{"compound": "amorphous InGaZnO4 (cooled at 270 K/ps)", "system": "H atom (of a hydroxyl; nearest O at 0.974 and 2.02 Å; its O has Ga at 2.02 Å (which has 5 O), Zn at 2.07 Å (5 O), In at 2.23 Å (5 O)) at interstitial H (charge +1; as a hydroxyl; nearest metals Zn at 2.6 Å, Ga at 2.7 Å, In at 2.7 Å, Zn at 2.7 Å and Zn at 2.8 Å)", "method": "HSE06 on r²SCAN geometries", "remark": "such values missed their lab check, which had only other elements; a learned potential made the glass", "nuclear quadrupole coupling constant C_Q of ²H [MHz]": 0.273, "electric field gradient asymmetry parameter": 0.00}